First-principles data

Q: What does PET-MAD-S 1.6 (machine-learned potential) give for high-temperature clinoenstatite (magnesium metasilicate) (under biaxial strain of +1.5% in the (001) plane)?
A: The energy relative to the unstrained cell is 2.828 meV/atom and the mean in-plane stress, positive in tension is 2.767 GPa.

Task: estimate the PET-OMAD-S (machine-learned potential) result for Sn3GeSi2N8 (space group C2) (+1.6% uniaxial strain along [010]).
Answer: energy relative to the unstrained cell 1.222 meV/atom and uniaxial stress, positive in tension 1.902 GPa

Task: estimate the PET-MAD-S 1.6 (machine-learned potential) result for ordered Sn0.125Si0.875 (space group #156) (under biaxial strain of +2% in the (0001) plane).
Answer: energy relative to the unstrained cell 9.307 meV/atom and mean in-plane stress, positive in tension 3.332 GPa

Q: What does Stillinger-Weber (force field) give for a 2D sheet of molybdenum ditelluride (MoTe2) (uniaxially strained by +4.8% along a shortest lattice vector, transverse dimensions unchanged)?
A: The energy relative to the unstrained cell is 21.22 meV/atom and the uniaxial stress, positive in tension is 3.707 N/m.

Task: estimate the MEAM (force field) result for Co2Pd intermetallic (space group #164) (under biaxial strain of +0.75% in the (0001) plane).
Answer: energy relative to the unstrained cell 1.459 meV/atom and mean in-plane stress, positive in tension 2.455 GPa

Task: estimate the GGA-PBE result for ScVSi2 (space group Pmn21) (+2% biaxial strain in the (001) plane, other dimensions held).
Answer: energy relative to the unstrained cell 11.40 meV/atom and mean in-plane stress, positive in tension 5.713 GPa

Q: What does PBE+D3(BJ) give for Pt3Se4Te2 (space group #164) (under biaxial strain of +0.75% in the (0001) plane)?
A: The energy relative to the unstrained cell is 1.295 meV/atom and the mean in-plane stress, positive in tension is 1.300 GPa.

Task: estimate the GGA-PBEsol result for ordered In0.5Ga0.5P0.5As0.5 (space group #156) (+2.25% strain applied along the [0001] axis).
Answer: energy relative to the unstrained cell 4.716 meV/atom and uniaxial stress, positive in tension 2.854 GPa

Task: estimate the rVV10 result for GeBi2Sb2Se7 (space group #156) (under biaxial strain of +0.5% in the (0001) plane).
Answer: energy relative to the unstrained cell 0.356 meV/atom and mean in-plane stress, positive in tension 0.410 GPa

Task: estimate the GGA-PBE result for ordered In0.5Ga0.5N (space group #115) (under biaxial strain of -1% in the (001) plane).
Answer: energy relative to the unstrained cell 1.641 meV/atom and mean in-plane stress, positive in tension -1.881 GPa

Task: estimate the GGA-PBE result for marcasite-type iron diselenide (ε = +3% along [001], all other strain components zero) (remark: doubtful).
Answer: energy relative to the unstrained cell 10.06 meV/atom and uniaxial stress, positive in tension 6.423 GPa

Task: estimate the PET-OMAD-S (machine-learned potential) result for In4AsPSb2 (space group Pm) (+1% uniaxial strain along [100]).
Answer: energy relative to the unstrained cell 0.326 meV/atom and uniaxial stress, positive in tension 0.363 GPa

Task: estimate the PET-OMat-S (machine-learned potential) result for a 2D sheet of ordered Hf0.5Zr0.5BiBr (+1% in-plane biaxial strain).
Answer: energy relative to the unstrained cell 1.125 meV/atom and mean in-plane stress, positive in tension 0.445 N/m

Task: estimate the PET-OMat-S (machine-learned potential) result for ordered Mg0.25Zn0.75S0.5Se0.5 (space group #6) ([001]–[100] shear strain: +2.4%).
Answer: energy relative to the unstrained cell 0.933 meV/atom and shear stress 0.541 GPa

Q: What does GGA-PBE give for L12 NiPt3 (space group Pm-3m) (-3.6% biaxial strain in the (110) plane, other dimensions held) (remark: doubtful)?
A: The energy relative to the unstrained cell is 73.72 meV/atom and the mean in-plane stress, positive in tension is -23.93 GPa.

Q: What does PBE+D3(BJ) give for B4 magnesium oxide (-1.6% strain applied along the [1-100] axis)?
A: The energy relative to the unstrained cell is 1.093 meV/atom and the uniaxial stress, positive in tension is -1.694 GPa.

Q: What does r²SCAN give for ordered LaTa0.5Nb0.5O4 (space group #5) (-2.25% (100) biaxial strain, out-of-plane dimension fixed)?
A: The energy relative to the unstrained cell is 14.53 meV/atom and the mean in-plane stress, positive in tension is -7.512 GPa.

Task: estimate the CHGNet 0.3.0 (machine-learned potential) result for YFeCu (space group Imma) (+2% biaxial strain in the (001) plane).
Answer: energy relative to the unstrained cell 3.902 meV/atom and mean in-plane stress, positive in tension 1.759 GPa

Q: What does SevenNet-0 (machine-learned potential) give for titanium niobium vanadium oxide (Ti2NbVO8) (space group #47) (under biaxial strain of -2% in the (100) plane)?
A: The energy relative to the unstrained cell is 7.686 meV/atom and the mean in-plane stress, positive in tension is -5.563 GPa.

Task: estimate the MACE-MPA-0 (machine-learned potential) result for ScInN2 (space group R-3m) (-3% uniaxial strain along [0001]).
Answer: energy relative to the unstrained cell 8.595 meV/atom and uniaxial stress, positive in tension -7.663 GPa

Task: estimate the GGA-PBE result for RbK3SeTe4 (space group #44) (under biaxial strain of -1% in the (001) plane).
Answer: energy relative to the unstrained cell 1.027 meV/atom and mean in-plane stress, positive in tension -0.272 GPa

Task: estimate the PET-OMAD-S (machine-learned potential) result for a 2D sheet of BiSb3Se2Te4 (uniaxial strain ε_yy = -0.8%, y in-plane and ⊥ shortest lattice vector).
Answer: energy relative to the unstrained cell 0.284 meV/atom and uniaxial stress, positive in tension -0.373 N/m

Task: estimate the SevenNet-0 (machine-learned potential) result for ordered Rb0.5K0.5DyS2 (space group #12) (-3% (001) biaxial strain, out-of-plane dimension fixed).
Answer: energy relative to the unstrained cell 17.80 meV/atom and mean in-plane stress, positive in tension -3.787 GPa

Q: What does Stillinger-Weber (force field) give for ordered CdS0.5Se0.5 (space group #6) (-1.5% strain applied along the [100] axis)?
A: The energy relative to the unstrained cell is 1.697 meV/atom and the uniaxial stress, positive in tension is -1.389 GPa.